## Li2TiTeO6 (space group P2/c)
r2SCAN with independent particles and HSE06's gap results
V-number: 29.1
polarization anisotropy of the absorption onset: 0.40 eV
high-frequency dielectric constant ε<sub>∞</sub> in the independent-particle approximation: 3.88
photovoltaic efficiency limit for an absorber thickness of 500 nm: 0.0 %
absorption coefficient at 589 nm: 0.00 per μm

## orthorhombic W<sub>3</sub>In<sub>2</sub>O<sub>12</sub>
r2SCAN with independent particles and HSE06's gap results
V-number: 38.8
polarization anisotropy of the absorption onset: 0.03 eV
high-frequency dielectric constant ε<sub>∞</sub> in the independent-particle approximation: 3.03
photovoltaic efficiency limit for an absorber thickness of 500 nm: 0.0 %
absorption coefficient at 589 nm: 0.00 per μm